PBEsol on HSE06 geometries predicts that an N vacancy (charge +1; 5.8 Å into the amorphous Si3N4 from the interface; nearest its centre are Si at 1.6 Å, Si at 1.6 Å and N at 2.5 Å) in a stack of SiO2/Si3N4 (remark: atoms' shifts narrowly missed their lab check; one small model of the interface; atoms move off their sites) has a defect-induced initial-state ΔEB(N 1s) for one atom at a distance of 3.2 Å from the defect center of 0.24 eV, a defect-induced initial-state ΔEB(N 1s) for one atom at a distance of 3.3 Å from the defect center of -0.36 eV, a defect-induced initial-state ΔEB(N 1s) for one atom at a distance of 3.4 Å from the defect center of 0.00 eV, a defect-induced initial-state ΔEB(Si 2p) for one atom at a distance of 3.4 Å from the defect center of 0.04 eV and a defect-induced initial-state ΔEB(N 1s) for one atom at a distance of 3.7 Å from the defect center of 0.10 eV.